Simulation summary

compound & symmetry & case & method & remark & formation energy from the elements [eV/atom] \\
\hline
trigonal C$_{2}$Hf$_{3}$In$_{2}$Zr & #164 & ordering with P-3m1 symmetry, 17% of pairs unlike & PET-OMat-S (machine-learned potential) & - & -0.74 \\
cubic CuPo & #216 & - & PBEsol & - & 0.24 \\
rhombohedral InScSeTe$_{2}$ & #166 & ordering with R-3m symmetry, 33% of pairs unlike & GAM & doubtful: it includes the strain energy of another functional's geometry & -0.44 \\
Mg2ZnAl & Amm2 & - & SOGGA & - & -0.01 \\
monoclinic Cd$_{3}$Cl$_{3}$Sb & #6 & - & r²SCAN+D4 & - & -0.86 \\
triclinic InNaSb & #1 & - & r²SCAN & - & -0.39 \\
Co5CuIn6 & Cmmm & - & r²SCAN & doubtful & 0.15 \\
orthorhombic Au$_{2}$CdS$_{2}$Se$_{2}$Si & #42 & - & PBEsol & - & -0.25 \\